Computed values

When cubic TaF3Cl (Pm-3m) is calculated with r2SCAN, the computed band gap is 0.0 eV.